Calculated properties

Task: estimate the DFT-PBEsol result for a random distribution of I on the Mo sublattice of cubic Mo (space group Im-3m) (concentration of 3.0 per 100 host sites).
Answer: closest I···I contact 3.06 Å, minimum interatomic distance r_min for I-Mo pairs 2.61 Å and closest Mo···Mo contact 2.61 Å